DFT results

CuGaAl(110) slab (F-43m), film 6.1 angstroms in thickness / LDA (remark: doubtful: it includes the strain energy of another functional's geometry) / surface energy 1.37 J/m²
WMoSi4 (Cmmm), (100) surface, 11.2 Å film / vdW-DF-cx (remark: doubtful: it includes the strain energy of another functional's geometry) / surface energy 2.69 J/m²
LaIrP(110) slab (I4_1md), film 7.3 angstroms in thickness / PBEsol / surface energy 1.25 J/m²
hcp lutecium(0001) slab, film 16.1 angstroms in thickness / PBEsol / surface energy 1.29 J/m²
SC16 gallium monoarsenide(001) slab, film 3.5 angstroms in thickness / PET-OMAD-S (machine-learned potential) / surface energy 0.38 J/m² [experiment: GaAs (F-43m): surface energy = 0.87 J/m² ((110) face, fracture energy, fracture experiments)]
Zr4CrN5(010) slab (Immm), film 6.8 angstroms in thickness / PET-OMat-S (machine-learned potential) / surface energy 1.06 J/m²
TaWN2 (P3m1), (11-20) surface, 9.1 Å film / PET-OMAD-S (machine-learned potential) / surface energy 1.42 J/m²
ScNbB2(100) slab (Pmn2_1), film 6.3 angstroms in thickness / r2SCAN / surface energy 2.60 J/m²
ReFe3(10-11) slab (P6_3/mmc), film 8.8 angstroms in thickness / PBE (remark: doubtful: it includes the strain energy of another functional's geometry) / surface energy 3.44 J/m²
CoAgAs4(010) slab (P2_1/c), film 6.0 angstroms in thickness / PBEsol (remark: doubtful: it includes the strain energy of another functional's geometry) / surface energy 0.59 J/m²
anti-CdI2-type dititanium monoxide(10-10) slab, film 12.9 angstroms in thickness / PBEsol+U (remark: doubtful: it includes the strain energy of another functional's geometry) / surface energy 2.88 J/m²
Ti2NO(11-20) slab (R-3m), film 9.0 angstroms in thickness / PBE (remark: doubtful: it includes the strain energy of another functional's geometry) / surface energy 2.30 J/m²
Y2O3 (R-3c), (0001) surface, 12.5 Å film / PET-OMat-S (machine-learned potential) / surface energy 1.30 J/m² [experiment: Y2O3 (cubic, Ia-3): mean surface energy = 1.66 J/m² (surface enthalpy)]
In4AlSb5(010) slab (Cm), film 4.6 angstroms in thickness / SevenNet-l3i5 (machine-learned potential) / surface energy 0.30 J/m²
Pd2TeSe3 (P21), (100) surface, 12.1 Å film / r2SCAN (remark: doubtful: it includes the strain energy of another functional's geometry) / surface energy 0.48 J/m²
PdAu (R-3m), (10-10) surface, 4.9 Å film / revPBE (remark: doubtful: it includes the strain energy of another functional's geometry) / surface energy 1.18 J/m²